Simulation summary

At the PET-MAD-S 1.6 (machine-learned potential) level, the MnP-type PtSi(001) surface (film thickness 5.9 Å) shows a surface formation energy of 1.53 J m⁻².